Calculated properties

Q: What does PBE+D4 give for tetragonal intermetallic Mg₆AuAg (I4/mmm)?
A: The density of states N(E) averaged over approximately E_F ± 0.4 eV is 0.307 states/eV per atom.